Simulation summary

[r²SCAN] Ba4RuO6 (R-3c): volume = 17.4 Å³/atom